First-principles data

| formula | symmetry | system | theory | remark | result |
|---|---|---|---|---|---|
| TiN (titanium nitride) | Fm-3m, No. 225 | iron diffusion by exchange with a vacancy, N-site species + V_N pair, chemical-potential range cut off by elemental precipitation or spontaneous vacancies, stability against other compounds not imposed | RPBE on r²SCAN geometries | the same calculation in r2SCAN missed its lab check; diffusion in real samples may be far faster | activation energy of diffusion with equilibrium vacancies (Ti-rich) 2.08 eV; activation energy of diffusion with equilibrium vacancies (N-rich) 3.84 eV |
| unpassivated a-HfO2 slab without adsorbates | - | reaction [C4H9S]* + MoO2Cl2 → Cl* + [C4H9S]MoO2Cl at a full inhibitor layer of butanethiol (bound by BuSH → C4H9S* + H*; 0.8 per nm²), surface cell area 1.19 nm² | optB88-vdW//r²SCAN+rVV10 | not checked against measurements; one patch of a glass that a learned potential made | reaction energy (from the separated reactants to the separated products) -0.22 eV |
| Ru(0001)-p(2×2)-O (θ = 1/4, hcp sites) | - | surface Ru atom (bonded to 9 Ru, and to Br of the adsorbate; 1.2 Å below the adsorbate-free surface's top heavy atom) beside intact adsorbed HBr, surface concentration Γ = 0.99 nm⁻² | r²SCAN on r²SCAN+rVV10 geometries | at best metastable, as a reacted form is lower | Bader charge of Ru (ground state) 0.04 e; Bader charge of Ru (with the core hole, counting its charge) -0.25 e |
| bare, unpassivated NiSi(010) (space group No. 62, Pnma setting, b shortest) | - | C atom (in C2H5; bonded to 2 H and C, and to Si of the surface) of reacted ZnEt2 (split into C2H5Zn (on Ni and Si) and C2H5 (on Si)), surface concentration Γ = 0.44 nm⁻² | r²SCAN+rVV10 | the thin slab distorts; the surface is metastable, as it has a lower form; other products may be lower | bond length C-H 1.10 Å; bond length C-C 1.53 Å; bond length C-Si (to the surface) 1.90 Å; height above the adsorbate-free surface's top heavy atom 2.0 Å |
| diamond cubic silicon | Fd-3m, No. 227 | substitutional scandium atom, charge state -1, free-carrier scattering neglected, defect concentration 1 × 10²⁰ cm⁻³ | r²SCAN + T-matrix and Boltzmann transport | this method missed its lab check on dopants that give free carriers; its structure depends on the supercell's size | lattice thermal conductivity at 300 K (free paths limited by boundaries to 20 nm) 12.4 W/(m K); lattice thermal conductivity at 300 K (free paths limited by boundaries to 100 nm) 22.5 W/(m K); lattice thermal conductivity at 300 K (free paths limited by boundaries to 1000 nm) 33.9 W/(m K) |
| RuO4 adsorbed on fluorinated β-Ga2O3(010), with 2.9 terminal F and 8.7 bridging F per nm² | - | coverage 0.73 per nm², intact | r²SCAN+rVV10 | the surface is metastable, as it has a lower form | deformation energy of the surface 0.29 eV; deformation energy of the adsorbate 0.15 eV; interaction energy of the deformed adsorbate and surface -1.63 eV; nonlocal dispersion term of the adsorption energy -0.35 eV; zero-point energy change on adsorption 0.04 eV; highest harmonic wavenumber of the adsorbate 997 cm-1 |
| Al1 C1 Ti2 | P6_3/mmc, No. 194 | copper hopping between interstitial positions | r²SCAN | - | magnetic moment of Cu (at the transition state) 0.0 μB; relaxation volume (at the transition state) 9.0 Å³; shortest Cu-Al distance (at the transition state) 2.21 Å; shortest Cu-Ti distance (at the transition state) 2.54 Å |
| gaseous CF3Br⁻ | - | doublet, anion of: bromotrifluoromethane | ωB97X-D3(BJ) | - | C-F distance (center to ligand) 1.353 Å; C-Br distance 2.691 Å; Br-C-F angle 112 degrees; F-C-F angle 107 degrees |
| gaseous MoO2Cl2(SMe2) | - | name: dichloro(dimethyl sulfide)dioxomolybdenum | ωB97X-D3(BJ) | - | Mo-O distance (center to ligand) 1.669 Å; shortest Mo-Cl distance (center to ligand) 2.280 Å; longest Mo-Cl distance (center to ligand) 2.335 Å; Mo-S distance 2.590 Å; Cl-Mo-Cl angle 90 degrees; smallest Cl-Mo-O angle 104 degrees |
| InAs:Cd (F-43m, N_Cd = 5.6×10²⁰ cm⁻³, 3.12% of In sites) | - | periodic impurity array (q = 0), undoped r2SCAN+rVV10 latt. params., w/o SOC | HSE06 on r²SCAN geometries | this method missed its lab check | computed change in the band gap (undoped host with as many holes in jellium) -0.008 eV; rise of the absorption edge (undoped host with as many holes in jellium) 0.382 eV; optical effective mass (undoped host with as many holes in jellium) 0.449 m_e; unscreened plasma energy (undoped host with as many holes in jellium) 1.31 eV |
| gaseous TaI5 | - | name: tantalum pentaiodide | ωB97X-D3(BJ) | - | shortest Ta-I distance (center to ligand) 2.607 Å; longest Ta-I distance (center to ligand) 2.648 Å; smallest I-Ta-I angle 90 degrees; largest I-Ta-I angle 180 degrees |
| aqueous Ga–P oxidation reaction between H2O2 and the Ga(OH)2(H2O)–PH2 molecular cluster model of GaP | - | 3 additional explicit water molecules, 1 M etchant, stepwise oxidation | r²SCAN-D4/SMD//B3LYP-D4 | this method missed its lab check; includes the metal's uptake of water; the metal may hold too few waters | Gibbs energy of the reactant complex relative to the separated reactants (25 °C) -19.9 kJ/mol; Gibbs energy of the first transition state relative to the separated reactants (P-O forms, O-O breaks and 2 H transfers, 25 °C) 46.5 kJ/mol; Gibbs energy of the first intermediate relative to the separated reactants (with the bond whole and no new group other than water on the metal after the oxidant has split, 25 °C) -332.1 kJ/mol; Gibbs energy of the second transition state relative to the separated reactants (Ga-O forms, 25 °C) -310.4 kJ/mol; Gibbs energy of the second intermediate relative to the separated reactants (with the bond whole and a new group other than water on the metal after the oxidant has split, 25 °C) -323.1 kJ/mol; Gibbs energy of the product complex relative to the separated reactants (25 °C) -344.5 kJ/mol |
| Mo(110)-(2×1)-O (θ = 1/2, 3-fold hollow sites) | - | Cl atom (in Cl3Hf; bonded to Hf, and to Mo of the surface) of the adsorbed product of the step HfCl4 → HfCl3* + Cl*, surface concentration Γ = 0.89 nm⁻² | r²SCAN ΔSCF on r²SCAN+rVV10 geometries | its lab check passed, but had no case like this; the product may have lower forms | core-level Cl 2p3/2 binding energy (from the Fermi level, calibrated to one measured line) 199.13 eV |
| gas-phase ion-pair formation e⁻ + SiH3(iPr) → SiH3⁻ + iPr⁺ + e⁻ | - | - | B2GP-PLYP-D3(BJ)//ωB97X-D3(BJ) | not checked against measurements | thermochemical threshold energy at 0 K 9.45 eV |
| a free-standing (011) film of 8 cation layers cut from monoclinic (P21/c) ZrO2 | - | with 1 × (O added as a peroxide) on each face per 38 Å² cell | one-shot HSE06 on r²SCAN+rVV10 orbitals and geometries | not checked against measurements; the k-mesh can miss a band edge | electron affinity (from the bulk band edge, mean of both faces) 2.67 eV |
| Ag (silver) | Fm-3m, No. 225 | vacancy-mediated gold diffusion on the silver sublattice, path: the lowest for long-range travel | GGA-PBEsol | a rival form or path lies close; this method missed its lab check | migration volume (positive if pressure raises the barrier) 3.0 Å³; slope of the migration barrier with tensile biaxial strain in the (111) plane (minimum over orientations) -26 meV/%; slope of the migration barrier with tensile biaxial strain in the (111) plane (maximum over orientations) -24 meV/%; slope of the migration barrier with tensile strain under uniaxial stress along [100] (minimum over orientations) -59 meV/%; slope of the migration barrier with tensile strain under uniaxial stress along [100] (maximum over orientations) 25 meV/% |
| clean α-Al2O3(0001) | - | reacted SiH4 (split into SiH3 (on Al and O) and H (on Al)), surface concentration Γ = 0.73 nm⁻² | r²SCAN on r²SCAN+rVV10 geometries | other products may be lower | shift of the vacuum level by the adsorbate (relative to the adsorbate-free surface) 0.00 eV |
| CH2CHCH2 adsorbed on Ir(211) | - | supercell area of 1.09 nm² | rev-vdW-DF2 | - | work function (3.7 per nm²) 4.09 eV; mean Bader charge per adsorbate (3.7 per nm²) -0.17 e; work function (4.6 per nm²) 3.96 eV; mean Bader charge per adsorbate (4.6 per nm²) -0.19 e; work function (5.5 per nm²) 4.02 eV; mean Bader charge per adsorbate (5.5 per nm²) -0.20 e |
| W-substitutional Sb in freestanding ML 2H-WS2 | - | - | HSE | not checked against measurements | formation energy when neutral (from solid Sb and bcc W) 6.28 eV |
| isolated neutral Ar–Zr atom pair | - | b = 0 trajectory on the lowest electronic state found, as a function of relative translational energy | scalar-relativistic PBE0 | not checked against measurements | distance of closest approach (at 1000 eV) 0.550 Å; distance of closest approach (at 3000 eV) 0.376 Å |
| gas-phase reaction AlMe2(NHEt) → AlMe2 + NHEt | - | - | PBE0-D3(BJ) | - | Al-N distance to the leaving ligand in the reactant 1.776 Å; total Wiberg-Mayer bond order to the leaving ligand 0.96; relaxed force constant of the bond that breaks 376 N/m; Bader charge on the leaving ligand in the reactant -0.81 e; electronic dissociation energy to unrelaxed fragments 427 kJ/mol |
| interstitial H in amorphous In-Ga-Zn oxide (In:Ga:Zn = 3:2:1) | - | charge -1, as a hydroxyl whose O is bonded to Ga at 2.10 Å, In at 2.14 Å, In at 2.33 Å, with the next O 2.31 Å from H | r²SCAN | a learned potential made the glass; this method's wavenumbers just missed their lab check | harmonic O-H stretch wavenumber 3608 cm-1; O-H bond length 0.973 Å; Bader charge of H 0.60 e |
| SiCl4 adsorbed on GaN(0001), with NH2 on three in four of the top Ga atoms and NH3 on the rest | - | coverage 0.95 per nm², reacted: split into SiNH2Cl3 (with NH2 from the surface, unbound) and Cl (on Ga), 1 Si-Cl bond opened | RPBE-D3//r²SCAN+rVV10 | not checked against measurements; the slab has an unscreened polarization field; other products may be lower | reactive adsorption energy from the gas (negative if exothermic) -1.49 eV |
| clean tungsten (110) surface | - | reaction MoCl5 → MoCl4* + Cl* at a full inhibitor layer of dichlorodimethylsilane (bound by SiMe2Cl2 → SiC2H6* + 2 Cl*; 2.0 per nm²), less one molecule per cell,, 1.48 nm² slab cell, gas phase at 10 Pa | transition-state theory on rev-vdW-DF2//r²SCAN+rVV10 | not checked against measurements; from a constrained structure, not a true saddle; the inhibitors move aside, over an unknown barrier; the product can fall back, so it assumes a further step that takes 1 s; with estimated vibrations | log10 of the net rate per site in s⁻¹, ignoring competing reactions (250 °C) -2.2; log10 of the net rate per site in s⁻¹, ignoring competing reactions (400 °C) -1.5; log10 of the net rate per site in s⁻¹, ignoring competing reactions (550 °C) -1.0 |
| amorphous SiO2 with 4.1 OH/nm² | - | reaction triazole → C2H2N3* + H* (by N-H scission, opening one of the surface's Si-O bonds; triazole = 1,2,4-triazole), surface cell area 1.45 nm² | ωB97M-V//r²SCAN+rVV10 | not checked against measurements; one patch of a glass that a learned potential made; the slab has a lower form | reaction energy (from the separated reactants to the adsorbed products) -0.07 eV |
| ZrO2:Sn (6.25 cat%) in the monoclinic P21/c phase | - | unstressed, disorder represented by a single Zr30Sn2O64 quasirandom cell | r²SCAN+rVV10 | not checked against measurements | energy relative to the polar Pca21 phase -29.9 meV per formula unit |
| amorphous multicomponent oxide with In, Ga and Zn cations in a mole ratio of 3:1:1 | - | O atom (bonded to 2 In, 1 Ga and 1 Zn; 3.28 Å from the defect) at interstitial H (charge +1; as a hydroxyl; nearest metals In at 2.6 Å, In at 2.7 Å, In at 2.8 Å, Ga at 2.8 Å and In at 3.0 Å) | LAK on r²SCAN geometries | such values missed their lab check; a learned potential made the glass | quadrupole coupling C_Q of ¹⁷O 1.81 MHz |
| In(OH)⁺ + H dissociation pathway of isolated InH(OH)⁺ | - | - | ωB97M-V//ωB97X-D3(BJ) | not checked against measurements | dissociation energy at 0 K 2.92 eV |
| the reaction CH3OH* → CH3* + OH* on Rh(111) | - | - | harmonic transition-state theory on RPBE//rev-vdW-DF2 | - | log10 of the forward rate constant in s⁻¹ (200 °C) -7.5; log10 of the forward rate constant in s⁻¹ (300 °C) -3.9; log10 of the forward rate constant in s⁻¹ (400 °C) -1.4; log10 of the backward rate constant in s⁻¹ (300 °C, per site at unit coverages) -2.5; log10 of the reaction probability per collision from the gas (300 °C) -20.1 |
| gaseous tBuNHNH2 | - | name: tert-butylhydrazine | ωB97M-V//ωB97X-D3(BJ) | - | change in the cation's energy on relaxing from the neutral's geometry -1.73 eV |
| the aqueous oxidation of the Si-H bond of Si(OSiH3)2(SiH3)-H (a cluster model of silicon's native oxide) by H2O2 | - | 3 further explicit waters, etchant at 1 mol/L, multistep oxidation | PBE0-D3(BJ)/SMD//B3LYP-D4 | this method missed its lab check | Gibbs energy of the reactant complex relative to the separated reactants (25 °C) 35.8 kJ/mol; Gibbs energy of the intermediate relative to the separated reactants (adduct, 25 °C) 74.1 kJ/mol; Gibbs energy of the second transition state relative to the separated reactants (H-O forms, Si-H breaks, O-O breaks and H transfer, 25 °C) 93.6 kJ/mol; Gibbs energy of the product complex relative to the separated reactants (25 °C) -430.9 kJ/mol |
| second intermediate in the aqueous cleavage of the Si-Si bond of SiH2-SiH2 in the ring SiH2(SiH2)4 (a cluster model of amorphous silicon) by HF2⁻ | - | 3 further explicit waters, etchant at 1 mol/L, associative path; at this point: with the bond broken and a new group on the center | ωB97M-V/SMD//B3LYP-D4 | - | intrinsic atomic orbital charge on the central Si 0.89 e; intrinsic atomic orbital charge on the leaving Si -0.34 e; Si-F Wiberg bond order (new bond) 0.55 |